First-principles data

At the r2SCAN+rVV10 level, Im-3m Li(100) on F-43m AlP(100) (remark: this method failed a lab check: work of separation) shows a W_sep of 2.03 J/m².
At the r2SCAN+rVV10 level, SrY2O4(001) on Ge(110), fit 2 shows a W_sep of 1.30 J/m², a minimum atom–atom distance between film and substrate of 1.91 angstrom and an interface dipole of -1.90 eV.